Computed values

an intermediate of the gas-phase ligand exchange NbI5 + Al(C2H5)3 → Nb(C2H5)I4 + Al(C2H5)2I, singlet, with both the old and the new bonds
functional: PW6B95-D3(BJ)//ωB97X-D3(BJ)
remark: not checked against measurements
ΔH(298 K) relative to separated reactants: -79.0 kJ mol⁻¹

amorphous In-Ga-Zn oxide (In:Ga:Zn = 5:1:6), O atom (bonded to 2 In and 1 Zn; to 2 In and 2 Zn without the defect; 2.82 Å from the defect) at an O vacancy (charge +2; the missing O was bonded to 1 In and 2 Zn; nearest metals In at 2.2 Å, Zn at 2.7 Å, Zn at 2.8 Å, Zn at 2.8 Å and Zn at 3.0 Å)
functional: LAK on r²SCAN geometries
remark: such values missed their lab check; a learned potential made the glass; includes a lasting rearrangement of the glass; the sign means little, as η is near 1
¹⁷O C_Q: -4.07 MHz

aqueous Si-Cl scission on post-halogen-etch Si (Si(SiH3)3-Cl cluster) with F⁻ as the attacking species, 1 further explicit water, etchant at 1 mol/L, associative path
functional: r²SCAN-D4/SMD//B3LYP-D4
remark: this method missed its lab check; the change with temperature is unreliable; rough, as its top isn't a saddle; with so few waters the barrier may be far off
log10 of the Eyring rate constant per bond (s⁻¹) at 80 °C and 1 M etchant: 8.5

the reaction CH3CH2OH* → CH3CH2O* + H* on Ir(111) precovered with 1.9 (MeCp) per nm², 1.61 nm² cell
functional: rev-vdW-DF2
remark: this method missed its lab check on clean surfaces' barriers; any barrier to entering the layer is left out
energy of the activated complex relative to the reactant in the gas phase: 0.00 eV

m-zirconia, (Ti(Zr) + V(O)) complex, in its lowest form at each charge
functional: DD-r²SCAN
remark: the supercell may bias an open shell's anisotropy; not checked against measurements
lowest eigenvalue of the elastic dipole tensor in charge state +1, with the Fermi level at the VBM (positive for lattice expansion): -10.4 eV
middle eigenvalue of the elastic dipole tensor, charge state +1, EF at the valence band maximum (positive for lattice expansion): -3.5 eV
elastic dipole tensor, max. principal value (q = +1, EF at VBM, > 0 for expansion): -2.0 eV

amorphous In-Ga oxide (In:Ga = 1:2), In atom (with a share of the trapped electrons; neighbours O at 2.13, 2.27, 2.31, 2.46 and 2.53 Å; nearest metal Ga at 2.64 Å; 1.68 Å from the defect) at an O vacancy (charge 0; the missing O was bonded to 2 In and 1 Ga; nearest metals Ga at 1.6 Å, In at 1.7 Å, In at 2.7 Å, In at 2.9 Å and Ga at 3.4 Å)
functional: LAK ΔSCF on r²SCAN geometries
remark: not checked against measurements; a learned potential made the glass
In 3d XPS binding energy shift vs. the mean over In atoms in the defect-free film: 0.02 eV

SiH3Cl(ads) → SiH2Cl(ads) + H(ads) on Si-terminated PtSi(011), axes b < a < c, at an Cl precoverage of 6.3 nm⁻², 1.58 nm² cell
functional: optB88-vdW//rev-vdW-DF2
remark: the same calculation in rev-vdW-DF2 missed its lab check on clean surfaces' barriers
transition-state energy relative to the adsorbed reactant: 0.79 eV
energy of the activated complex relative to the reactant in the gas phase: 0.43 eV

fluorinated α-Al2O3(0001), with 15.3 bridging F per nm², recoil ejection of AlF3 from the surface, kick along the outward normal to the group AlF3 as a whole with ligands that it shared with its neighbours, which has 3 Al-O and 3 F-Al bonds to the surface and whose Al lies 0.84 Å below the highest atom, 1.37 nm² cell at 0 K, one trajectory after a recoil of 6.572 eV
functional: r²SCAN molecular dynamics
remark: may be off, as the trajectory didn't conserve energy well
Ek of AlF3 normal to the surface (t = 15.09 fs): 3.94 eV
Ek of AlF3 normal to the surface (t = 37.54 fs): 1.16 eV
Ek of AlF3 normal to the surface (t = 79.54 fs): 0.36 eV
Ek of AlF3 normal to the surface (t = 145.54 fs): 0.18 eV
Ek of AlF3 normal to the surface (t = 223.53 fs): 0.17 eV

a-InGaZnO (In:Ga:Zn = 2:3:1), O atom (bonded to 1 In, 1 Ga and 1 Zn; 3.21 Å from the defect) at interstitial H (charge +1; as a hydroxyl; nearest metals Ga at 2.6 Å, In at 2.7 Å, In at 2.7 Å, Zn at 3.2 Å and Ga at 3.2 Å)
functional: HSE06 on r²SCAN geometries
remark: such values missed their lab check; a learned potential made the glass; includes a lasting rearrangement of the glass; the sign means little, as η is near 1
¹⁷O C_Q: -2.39 MHz

lone Ti adatom at a B-type step edge on the Ti(0001) surface
functional: DFT (PBEsol)
remark: functionals disagree on its spin
shortest distance to an Ti atom at the bottom of the step: 2.39 Å
unsigned Hirshfeld atomic spin moment at the foot of the step: 0.02 Bohr magnetons

4H-silicon carbide, (B(C) + Si(C)) complex, 4H polytype, charge 0, spin 1/2, on the quasi-cubic site of C and the quasi-cubic site of C, about C1 symmetry, nucleus: Si with 3 C at 1.87 to 1.88 Å and 1 Si at 2.20 Å, 4.91 Å from the atom with the most spin
functional: DD-PBE0 on HSE06 geometries
remark: the isotropic part lacks core polarization
isotropic HFCC of ²⁹Si: -31.9 MHz
anisotropic ²⁹Si hyperfine constant b (A∥ = a + 2b): -9.21 MHz

saddle point for cleavage of the Sn-O bond of the Sn(OH)3-OSn(OH)3 model cluster of SnO2 by H2O, in aqueous solution, 3 further explicit waters, in pure water, hydrolysis; at this point: Sn-O breaks
functional: ωB97M-V/SMD//B3LYP-D4
WBI(Sn–O_leaving): 0.06

beta-Si3N4 (0001) surface, 6.0 NH2/nm² + 6.0 NH/nm², reaction N-WCl4* + NH3 + NH3 → N-WCl3(NH2)* + NH3·HCl (co-reactant's ligand exchange; following N-H* + WCl5 → N-WCl4* + HCl; the grafted W is bonded to one N of the surface; one surface proton has also moved), 1.50 nm² cell
functional: transition-state theory on rev-vdW-DF2//r²SCAN+rVV10
remark: r2SCAN+rVV10 missed its lab check on barriers; the products lie above the transition state
log10 of the rate constant in s⁻¹ from the adsorbed state at 100 °C: -2.0
log10 of the rate constant in s⁻¹ from the adsorbed state at 200 °C: 1.0
log10 of the rate constant in s⁻¹ from the adsorbed state at 300 °C: 2.9
log10 of the rate constant in s⁻¹ from the adsorbed state at 400 °C: 4.3

monoclinic (P21/c) ZrO2 with Sn on 6.25% of the cation sites, clamped to the polar phase's (001) plane at 0% biaxial strain, in its own lowest orientation, one quasi-random Zr30Sn2O64 cell
functional: DFT-LDA
remark: not checked against measurements
relative energy with respect to the ferroelectric Pca2_1 film: -30.2 meV per formula unit

tin (I4_1/amd), white-tin-type structure, in tension along [110], other stresses relaxed
functional: DFT (PBEsol)
remark: not checked against measurements
engineering tensile strain at peak stress: 10 %

V_O near the HfSiO4/Si(001) interface, 2.9 Å into the amorphous HfSiO4 from interface 2, the lower (001) face of Si against HfSiO4, at a site bonded to 3 Hf
functional: HSE06 hybrid DFT
remark: one site in one model; shallow levels aren't counted; includes a wider rearrangement of the stack; a lower structure may be missing
equilibrium charge state at EF = E_VBM of Si: 2 e
stable charge q with the Fermi energy at the bottom of the Si conduction band: 0.00 e